Computed values

We ran ωB97X-D3(BJ) on gaseous TaCl4(acac) (name: (acetylacetonato)tetrachlorotantalum) and found that its Hirshfeld charge on Ta is 0.62 e, its Hirshfeld q_min(Cl) is -0.20 e, its highest Hirshfeld charge on any Cl atom is -0.15 e and its Hirshfeld charge on the acac ligand is 0.08 e.
We ran HSE on an O atom (bonded to 3 Hf at 2.08 to 2.16 Å; 4.3 Å into the amorphous HfO2 from the SiO2/HfO2 interface nearest the channel's upper face) in a stack of HfO2/SiO2 gate stack on Si0.75Ge0.25(001) biaxially strained to Si (remark: one small model of the interface; the alloy is an ordered stand-in) and found that its ground-state intrinsic atomic orbital charge q_IAO of O is -0.79 e.
We ran rev-vdW-DF2 on BBB adsorbed on the Al/Co-terminated CoAl(110) surface and found that its shortest B–Co bond length between adsorbate and surface is 1.88 Å, its shortest B–Al bond length between adsorbate and surface is 2.44 Å and its d(B–B) in the adsorbate is 1.60 Å.
We ran r2SCAN+rVV10 on a free-standing (112) film of 8 cation layers cut from tetragonal (P42/nmc) HfO2 (indexed on a 3.6 × 3.6 × 5.2 Å cell, with 2 × (O replaced by 2 F) on each face per 36 Å² cell) (remark: not checked against measurements; it may have no barrier to the lower form; only metastable) and found that its mean bond length of F bound to 1 cation (at the face with the higher vacuum level) is 1.89 Å, its mean Bader charge of F bound to 1 cation (at the face with the higher vacuum level) is -0.67 e, its ⟨d_M–F⟩ for μ_2-F at the higher-E_vac surface is 2.14 Å, its mean atoms-in-molecules (AIM) charge per F atom bonded to 2 cations at the face whose vacuum level lies higher is -0.75 e, its ⟨d_M–O⟩ for μ_3-O at the higher-E_vac surface is 2.05 Å and its mean atoms-in-molecules (AIM) charge per O atom bonded to 3 cations at the face whose vacuum level lies higher is -1.29 e.
We ran HISS on defect-free O site near the all-amorphous interface of Al2O3 on InGa3Zn2O8 (3.0 Å into the amorphous Al2O3 from interface 1, total charge +1, reaction: O-H → H on another O, sought towards the channel's middle) (remark: one path at one site in one model; not checked against measurements) and found that its forward reaction barrier is 0.77 eV, its energy of the transition state relative to the final state is 0.44 eV and its ΔE = E_final − E_initial is 0.33 eV.
When an O atom (bonded to 1 In and 2 Ga; 3.79 Å from the defect) at an O vacancy holding two H (charge 0; as two H on metals; the missing O was bonded to 1 In and 3 Zn; nearest metals Zn at 1.9 Å, In at 2.0 Å, Zn at 2.1 Å, Zn at 2.9 Å and Zn at 3.1 Å) in reduced-density amorphous InGaZnO4 (ρ = 4.75 g cm⁻³) is calculated with r²SCAN (remark: not checked against measurements; a learned potential made the glass; with the core hole its sign may differ), the O 1s binding energy shift in the initial-state approximation, relative to the O mean in the pristine film is 0.05 eV and the initial-state O 1s core-level binding energy shift relative to the same atom in the defect-free structure is -0.11 eV.
We ran RPBE//rev-vdW-DF2 on the elementary step WO2Br2* + * → WOBr2* + O* on W(110) (remark: this method puts whole depositions too far uphill; a bond is so stretched that an adsorbate may be little more than its pieces) and found that its ΔE_r (each adsorbed species calculated separately) is -0.02 eV.
When the gas-phase dissociative electron attachment e⁻ + TiPhCl3 → TiPhCl2 + Cl⁻ is calculated with r2SCAN-D4//ωB97X-D3(BJ) (remark: not checked against measurements), the 0 K thermochemical limit for the reaction is 0.88 eV.